Q: What does HISS give for the (001) surface of PtGaS (space group P21) (8.4 Å film)?
A: The calculated E$_{gap}$ is 0.0 eV.

Task: estimate the PBEsol result for copper replacing nickel (5-fold site) in titanium nickel silicide (TiNi$_2$Si$_3$) (space group #139) (1 out of 16) (remark: doubtful: it relaxed to a cell whose proportions differ from the given one's by over 8%).
Answer: density of electronic states g(E) within roughly 0.4 eV on either side of the Fermi level 0.451 states/eV per atom

Q: What does HISS give for the (11-20) surface of Ba2PtGa (space group R3m) (6.7 Å film)?
A: The calculated E$_{gap}$ is 0.0 eV.

Q: What does PET-OMAD-S (machine-learned potential) give for titanium aluminum antimonide (Ti$_5$AlSb$_2$) (space group #140)?
A: The heat of formation is -0.6 eV atom⁻¹.

Q: What does PBEsol give for NbVMn2 (space group P4/mmm)?
A: The density of electronic states g(E) within roughly 0.2 eV on either side of the Fermi level is 0.401 states/eV per atom, the G$_{Hill}$ is 99.01 GPa, the polycrystalline Young's modulus (Hill) is 262.0 GPa, the elastic modulus C$_{11}$ is 462.2 GPa, the elastic modulus C$_{12}$ is 120.6 GPa and the elastic modulus C$_{13}$ is 150.1 GPa.

Q: What does HSE06+D3(BJ) give for ordered TiPtS$_3$Te$_{0.5}$Se$_{0.5}$ (space group #1) (remark: doubtful: it includes the strain energy of another functional's geometry)?
A: The energy relative to the composition-weighted average of TiPtS$_3$Se and TiPtS$_3$Te in their Cm forms is 0.255 meV atom⁻¹.

Task: estimate the HSE12s result for a neutral Hg vacancy in β-Hg (space group I4/mmm) (32-atom cell).
Answer: density of electronic states g(E) within roughly 0.4 eV on either side of the Fermi level 0.210 states/eV per atom

Q: What does r2SCAN+rVV10 give for the (100) facet of Fe-Zn-Al compound Fe$_2$ZnAl (space group #119) (3.6 Å thin film)?
A: The WF is 4.0 eV.

Task: estimate the HISS+SOC result for the (100) facet of vanadium telluride (VTe$_4$) (space group #124) (19.1 Å thin film) (remark: doubtful).
Answer: WF 5.0 eV

Q: What does HSE06 give for a (100) thin film of Ca-Au-Ga-Al compound CaAu$_2$GaAl (~8 Å thick, outermost Al replaced by Zn)?
A: The density of electronic states g(E) within roughly 0.2 eV on either side of the Fermi level is 0.440 states/eV per atom.

Task: estimate the LDA result for a neutral copper vacancy in tantalum niobium copper silicide (TaNb$_4$Cu$_4$Si$_4$) (space group #87) (26-site supercell).
Answer: density of electronic states g(E) within roughly 0.4 eV on either side of the Fermi level 0.368 states/eV per atom

Q: What does N12 give for zinc replacing manganese in barium strontium manganese oxide (BaSrMn$_2$O$_5$) (space group #123) (1 out of 8) (remark: not the ground state)?
A: The density of electronic states g(E) within roughly 0.4 eV on either side of the Fermi level is 0.275 states/eV per atom, the spin polarisation near the Fermi level is 9.69 %, the net magnetic moment of the simulation cell (spin only) is 26.12 Bohr magnetons and the largest atomic spin magnetic moment is 3.421 Bohr magnetons.